When a neutral silicon vacancy defect (Vac_Si) (site 1 of 3) in Ti2Si3C5 (P3m1) (calculated in a cell of 30 atoms) is calculated with r2SCAN, the mean outward shift of the defect site's first shell of neighbours is 0.421 Å and the largest shift of a host atom is 0.478 Å.

When MgCdSn2O6 (R3) is calculated with PBEsol, the calculated widest gap near the Fermi level is 1.701 eV and the calculated gap between filled and empty levels is 1.701 eV.

When Ti2HgSn (Pmmm) is calculated with PBEsol, the density of states within about 0.4 eV of the Fermi level is 0.829 states/eV per atom, the shear modulus (Hill average) is 53.49 GPa, the Young's modulus (Hill average) is 139.4 GPa and the Poisson's ratio (Hill average) is 0.303.

When Ta2MoCo (Fm-3m) is calculated with PBE, the density of states within about 0.2 eV of the Fermi level is 0.691 states/eV per atom, the mean Fermi velocity is 3.485 10⁵ m/s, the spin polarisation near the Fermi level is 49.73 %, the shear modulus (Hill average) is 92.24 GPa, the Young's modulus (Hill average) is 242.4 GPa and the elastic constant C11 is 341.2 GPa.

We ran WC on a (100) slab of Ru2CuAl6 (C2/m) (4.2-Å-thick slab) and found that its work function is 3.41 eV.

We ran PBEsol on a (100) slab of Ga3Al2P3As2 (Imm2) (5.9-Å-thick slab) and found that its electron affinity is 5.09 eV.

We ran PBE on a (11-20) slab of Sr2OS (R-3m) (7.9-Å-thick slab) and found that its mean distance to the nearest neighbour is 2.503 Å, its distance between the film's outermost nuclei is 6.957 Å and its shortest distance between two atoms is 2.359 Å.

When a two-dimensional structure of Sn2S3Se (Pmc21) (1-layer slab) is calculated with HSE03 (remark: doubtful), the electron affinity is 5.23 eV.